DFT results

## amorphous InGaZnO4 of low density (5.24 g/cm³), Zn atom (bonded to 4 O at 1.92 to 2.09 Å), defect-free, quenched sample 1
r2SCAN results
remark: such values missed their lab check; a learned potential made the glass
⁶⁷Zn quadrupole coupling C_Q (eQV_zz/h): 30.6 MHz
asymmetry parameter of the nuclear quadrupole interaction: 0.47